DFT-PBEsol gives Mo3P5TaW in P3m1, trigonal ((10-10) in-plane biaxial strain of -2.4%) a computed electronic band gap of 0.00 eV. GFN1-xTB (tight binding) predicts that zincblende aluminum monophosphide ((110) in-plane biaxial strain of -0.5%) has a V/N of 21.3 A^3/atom.